First-principles data

crystal & space group & system & functional & surface energy γ [J m-2] \\
\hline
HfTi2(21-31) surface & No. 191 & - & r²SCAN & 2.2 \\
SrPt2 & Fd-3m & (311) surface & r²SCAN & 1.2 \\
Ba2Rh5B4(40-1) surface & No. 12 & - & r²SCAN & 1.0 \\
LiPt3B(11-20) surface & No. 189 & - & r²SCAN & 1.4 \\
CaAu2(121) surface & No. 74 & - & r2SCAN+rVV10 & 0.9 \\
La2NiSb(101) surface & No. 62 & - & r2SCAN+rVV10 & 1.0 \\
CsRh2BiSb(001) surface & No. 107 & same facet, different termination & PBE & 0.3 \\
NiS2 & Pnnm & (101) surface & r²SCAN & 0.5 \\
PtBe2 & Fd-3m & (110) surface & PBE & 1.7 \\
lanthanum disilicide (LaSi2) & No. 191 & (11-21) surface & PBE & 0.8 \\
CsCl-type YAg(100) surface & - & - & PBE & 1.2 \\
NaHf4Tc3Pd2(001) surface & No. 123 & - & r²SCAN & 0.6 \\
La3Pb(111) surface & No. 221 & - & PBE & 0.7 \\
Sr2Pt2H(10-11) surface & No. 187 & - & r²SCAN & 0.8 \\
rock-salt zirconium mononitride(100) surface & - & - & PBE & 1.4 \\
Li4BaNi(001) surface & No. 125 & spin-restricted & r²SCAN & 0.4 \\